Calculated properties

| compound | space group | experimental value | method | result |
|---|---|---|---|---|
| NiZnTe | F-43m | - | r²SCAN+rVV10 | density ρ 8.03 g/cm³; decomposition energy ΔEd (compound minus competing phases) 156 meV/atom; atomization energy per atom 3.23 eV/atom; electronic density of states at the Fermi level N(EF) 0.26 per eV per atom |
| LiBaH3 | Pm-3m | density 3.756 g/cm³ (perovskite, X-ray powder diffraction) | rev-vdW-DF2 | density ρ 3.89 g/cm³; decomposition energy ΔEd (compound minus competing phases) -61 meV/atom |
| Pd3Th2Ge4 | Cmcm | - | r²SCAN | density ρ 10.11 g/cm³; decomposition energy ΔEd (compound minus competing phases) 7 meV/atom; atomization energy per atom 5.22 eV/atom; electronic density of states at the Fermi level N(EF) 0.38 per eV per atom |
| LuSeO3F | P21/m | - | r²SCAN+rVV10 | density ρ 5.65 g/cm³; decomposition energy ΔEd (compound minus competing phases) 23 meV/atom; atomization energy per atom 5.36 eV/atom |
| Sc5S6 | C2/m | - | r²SCAN | density ρ 3.30 g/cm³; decomposition energy ΔEd (compound minus competing phases) -31 meV/atom; electronic density of states at the Fermi level N(EF) 0.43 per eV per atom |
| π-SmBO3 | C2/c | - | r²SCAN | density ρ 5.99 g/cm³; decomposition energy ΔEd (compound minus competing phases) -78 meV/atom |
| CaBi2Br2 | R-3m | - | rev-vdW-DF2 | density ρ 5.69 g/cm³; decomposition energy ΔEd (compound minus competing phases) 62 meV/atom |
| Ti7C | R3m | - | r²SCAN | density ρ 4.55 g/cm³; decomposition energy ΔEd (compound minus competing phases) 39 meV/atom; atomization energy per atom 5.29 eV/atom; electronic density of states at the Fermi level N(EF) 0.68 per eV per atom |